Simulation summary

1. Li$_{4}$P$_{2}$O$_{7}$ (P-1, triclinic): r2SCAN meta-GGA formation energy -2.54 eV atom⁻¹